crystal; space group; system; theory; result
CaCuIn2; Cmcm; -; LDA; formation energy from the elements -0.38 eV atom⁻¹
tetragonal PdTl2; No. 140; Li_Pd, 1 out of 8; r²SCAN; DOS near EF (about ±0.4 eV) 0.397 states/eV per atom